{"formula": "InGaZnO4 with an amorphous structure", "case": "Zn atom (bonded to 4 O; 2.45 Å from the defect) at interstitial H (charge +1; as a hydroxyl; nearest metals Zn at 2.5 Å, Zn at 2.5 Å, In at 2.6 Å, Zn at 2.7 Å and Ga at 3.1 Å)", "xc": "HSE06 on r2SCAN geometries", "remark": "such values missed their lab check; a learned potential made the glass; includes a lasting rearrangement of the glass; the sign means little, as η is near 1", "quadrupole coupling C_Q of ⁶⁷Zn [MHz]": 30.2}